Simulation summary

Within DFT (r2SCAN), a Sn_{In} center in InAl3P4 in P-4m2, no. 115 (1 in 4) (remark: doubtful) is found to have a cell spin magnetic moment of 0.480 Bohr magnetons and a largest local spin magnetic moment μ_spin of 0.069 Bohr magnetons.

BaSnNb2O8 in C2/m, no. 12 was studied in DFT (PBEsol) (remark: doubtful), where its harmonic mean of the directional hole effective masses equals 1.747 mₑ.

Within MACE-MPA-0 (machine-learned potential), Ni5Ag3 in Fmmm is found to have a ΔE_f of 0.3 eV atom⁻¹.

A Fe_{Pt} center in PtNiAl3 in P3m1, no. 156 (1 in 6) was studied in PET-OMat-S (machine-learned potential), where its ΔE_sub equals 2.0 eV.